A P atom occupying a N lattice site adjacent to interstitial H in wurtzite gallium nitride in P6$_{3}$mc (net spin 1 μB at charge 0 and 0 μB at charge -1, in a metastable form at charge -1) was studied in DD-r2SCAN (remark: one charge is never the lowest (negative U)), where its mass-weighted displacement ΔQ between the charge states (0/-1) equals 2.36 amu^½ Å and its largest displacement of an atom between the charge states (0/-1) equals 0.53 Å. A Na atom occupying an In lattice site in zinc-blende indium phosphide in F$\bar{4}$3m (net spin 0 μB at charge 0 and 1 μB at charge -1) was studied in DFT-HSE06 (remark: the spin is unsure), where its mass-weighted displacement ΔQ between the charge states (0/-1) equals 11.21 amu^½ Å and its largest displacement of an atom between the charge states (0/-1) equals 1.02 Å. Within DFT-HSE06, near-interface N_O in an a-Al$_{2}$O$_{3}$/a-InGaZnO$_{4}$ stack (2.6 Å into the amorphous Al2O3 from interface 2, at a site bonded to 2 Al) (remark: one site in one model; its depth differs with its charge; this method missed its lab check; includes rebonding) is found to have a mass-weighted displacement ΔQ between the charge states (+1/0) of 8.5 amu^½ Å. An Ag atom occupying a Zn lattice site adjacent to a Zn-site vacancy in wurtzite zinc oxide (net spin 2 μB at charge +1 and 1 μB at charge 0) was studied in HISS (remark: the spin is unsure), where its mass-weighted displacement ΔQ between the charge states (+1/0) equals 3.33 amu^½ Å and its largest displacement of an atom between the charge states (+1/0) equals 0.21 Å. A W atom occupying a Hf lattice site adjacent to an O-site vacancy in monoclinic hafnium oxide (on the O site with 4 Hf neighbours at a mean 2.20 Å, net spin 2 μB at charge +2 and 1 μB at charge +1, in a metastable form at charge +2) was studied in HISS, where its mass-weighted displacement ΔQ between the charge states (+2/+1) equals 3.80 amu^½ Å and its largest displacement of an atom between the charge states (+2/+1) equals 0.18 Å. Within DFT-HSE06, Zn on Ga's site next to a vacancy of As in zinc-blende GaAs in F-43m (net spin 0 μB at charge 0 and 1 μB at charge -1, in a metastable form at charge 0) (remark: one charge is never the lowest (negative U)) is found to have a mass-weighted displacement ΔQ between the charge states (0/-1) of 5.48 amu^½ Å and a largest displacement of an atom between the charge states (0/-1) of 0.60 Å. The O self-interstitial in cubic yttrium oxide in Ia$\bar{3}$ (net spin 0 μB at charge +2 and 1 μB at charge +1) was studied in DFT-HSE06, where its mass-weighted displacement ΔQ between the charge states (+2/+1) equals 7.31 amu^½ Å and its largest displacement of an atom between the charge states (+2/+1) equals 1.17 Å. B on Si's site next to O on N's site in β-Si3N4 in P63/m (on the N site with 3 Si neighbours at a mean 1.74 Å, net spin 1 μB at charge -1 and 0 μB at charge -2, in a metastable form at charge -1) was studied in HISS (remark: one charge is never the lowest (negative U); the pair isn't bound at some charges), where its mass-weighted displacement ΔQ between the charge states (-1/-2) equals 2.10 amu^½ Å and its largest displacement of an atom between the charge states (-1/-2) equals 0.21 Å. A Bi atom occupying a Ti lattice site in anatase titanium dioxide (net spin 1 μB at charge 0 and 0 μB at charge -1) was studied in HISS (remark: one charge is never the lowest (negative U)), where its mass-weighted displacement ΔQ between the charge states (0/-1) equals 1.54 amu^½ Å and its largest displacement of an atom between the charge states (0/-1) equals 0.12 Å. Within DFT-r2SCAN, the N self-interstitial in wurtzite aluminum nitride in P6$_{3}$mc (net spin 1 μB at charge 0 and 0 μB at charge -1) is found to have a mass-weighted displacement ΔQ between the charge states (0/-1) of 3.46 amu^½ Å and a largest displacement of an atom between the charge states (0/-1) of 0.53 Å. H_i near the interfaces of the ZrO$_{2}$/SiO$_{2}$/Si(001) stack (2.4 Å into the amorphous ZrO2 from interface 2, the first interface of SiO2 with ZrO2, bonded to 1 O at charge +1, bonded to 2 Zr at charge -1) was studied in DFT-HSE06 (remark: one site in one model; a metastable level; the H stays a proton, with its electrons on the stack's own atoms; this method missed its lab check; includes rebonding), where its mass-weighted displacement ΔQ between the charge states (0/-1) equals 14.8 amu^½ Å. Within DFT-r2SCAN, a Co atom occupying a Si lattice site in 3C-silicon carbide in F$\bar{4}$3m (net spin 1 μB at charge 0 and 2 μB at charge -1, in a metastable form at charge -1) is found to have a mass-weighted displacement ΔQ between the charge states (0/-1) of 1.06 amu^½ Å and a largest displacement of an atom between the charge states (0/-1) of 0.08 Å.